Computed values

- SrTeO3 (P213): PBE ρ 4.73 g/cm³, energy relative to the most stable decomposition products 17 meV per atom, cohesive energy (E_coh) 4.60 eV per atom [expt.: SrTeO3 (phase not stated): density = 4.82 g/cm³]
- triclinic MgFeP8 (P-1): r2SCAN+rVV10 ρ 3.32 g/cm³, cohesive energy (E_coh) 3.80 eV per atom
- rhombohedral Rb3Mo2Cl9 (R3m): r2SCAN+U+rVV10 ρ 3.35 g/cm³, energy relative to the most stable decomposition products -48 meV per atom
- cubic Zr3Pt3As4 (I-43d): r2SCAN+rVV10 ρ 10.47 g/cm³, energy relative to the most stable decomposition products 89 meV per atom, cohesive energy (E_coh) 5.86 eV per atom